Calculated properties

densified a-SiO2, one NO molecule / transition-state theory on r²SCAN on r²SCAN+rVV10 geometries (remark: not checked against measurements; the glass is a bond-switching model; the search can miss sites where the gas takes an electron or reacts; uncertain by an order of magnitude or more; a real film may be far more permeable; in some cells a lower path may be missing) / dilute-gas permeability at 25 °C (log10 of the value in mol/(m s Pa), median of 5 cells) -47.0 / dilute-gas permeability at 200 °C (log10 of the value in mol/(m s Pa), median of 5 cells) -35.5 / dilute-gas permeability at 400 °C (log10 of the value in mol/(m s Pa), median of 5 cells) -29.5 / dilute-gas permeability at 900 °C (log10 of the value in mol/(m s Pa), median of 5 cells) -23.5